The (101) surface of Zr2Sn in I4/mcm, no. 140 (6.6 Å thick layer) was studied in r2SCAN, where its electronic density of states near the Fermi level (within about 0.2 eV) equals 1.080 states/eV per atom. Within OFR2, the point defect Ru(Rh) in skutterudite RhP3 (1 of 8 replaced) (remark: doubtful: it includes the strain energy of another functional's geometry) is found to have a substitution energy of 0.4 eV. Within rVV10, Bi substituting for Mg in MgV2O4 in I41/amd (1 in 4) (remark: not the ground state) is found to have an electronic density of states near the Fermi level (within about 0.4 eV) of 0.540 states/eV per atom, a DOS spin polarization near E_F of 80.20 %, a net magnetic moment of the simulation cell (spin only) of 16.88 Bohr magnetons and a highest spin moment of any atom of 1.968 Bohr magnetons. Within PET-MAD-S 1.6 (machine-learned potential), the point defect Se(S)^0 (site 2 of 2) in Cd5ZnS2Se4 in Cm, no. 8 (36-atom supercell, elemental reference states) is found to have a formation energy E_f of 0.2 eV. The point defect Ge(Zn)^0 (4-fold site) in Zn4SnGeO8 in C2/m, no. 12 (28-atom supercell, elemental reference states) was studied in HSE06, where its formation energy E_f equals 2.7 eV. V2Ni3 in Cmcm was studied in PBEsol, where its bulk elastic modulus equals 218 GPa. A neutral V vacancy (site 4 of 5) in V11Ir in C2/m (24-atom cell, V-rich) was studied in optB88-vdW (remark: doubtful: it includes the strain energy of another functional's geometry), where its formation energy E_f equals 3.1 eV. HfRhAl in Pnma, no. 62 was studied in rev-vdW-DF2 (remark: doubtful: it includes the strain energy of another functional's geometry), where its heat of formation equals -0.9 eV atom⁻¹.